First-principles data

With CCSD(T)//ωB97X-D3(BJ), we obtain for gaseous IrI(CO)2 (name: dicarbonyliodoiridium) (remark: not checked against measurements; probably a little low, as the bonds to iodine come out too short) a vertical electron affinity of 1.78 eV and an anion vertical detachment energy of 2.64 eV. Calculations on an O atom (neighbours Ga at 1.92 Å (which has 4 O), In at 2.07 Å (5 O), In at 2.24 Å (6 O)) in amorphous In-Ga oxide (In:Ga = 3:1) (defect-free, quenched sample 3, 1 eV broadening, energy scale calibrated to ZnO's measured peak) with r2SCAN with half a core hole (remark: not checked against measurements; a learned potential made the glass) yield a peak cross-section of the O K-edge absorption (1st of 3 peaks) of 1.02 Mb, a peak cross-section of the O K-edge absorption (2nd of 3 peaks) of 1.11 Mb and a peak cross-section of the O K-edge absorption (3rd of 3 peaks) of 0.85 Mb.